First-principles data

Nb atom at the coincidence-site interface of the (0001) face of Ru with the Al-terminated (0001) face of α-Al2O3, lowest-energy site, one solute atom per 0.76 nm², 3:1 surface unit cell match, twist angle 30°, Al2O3 strain -1.6% and -1.6% | r²SCAN (remark: an idealized interface, with no sites tried inside the Al2O3) | minimum Nb-Ru distance from the solute 2.63 Å | Bader charge of the niobium solute 1.37 e | Voronoi volume V_V of solute Nb 14.0 Å^3